DFT results

Ru(chd)(CO)3 adsorbed on Ru(0001) precovered with 7.5 H per nm², 1.59 nm² cell, chd: 1,3-cyclohexadiene by rev-vdW-DF2 -> d_min(Ru_ads-Ru_surf) 2.76 Å, nearest surface Ru distance from adsorbate C 2.13 Å, nearest surface Ru distance from adsorbate O 2.14 Å, max. Ru-C bond length (adsorbate) 2.26 Å, longest C–C bond in the adsorbed species 1.54 Å, max. C-O bond length (adsorbate) 1.26 Å